Calculated properties

BaSrB2O5 [#125]; r²SCAN; electronic dielectric permittivity ε_el (r2SCAN meta-GGA): 3.17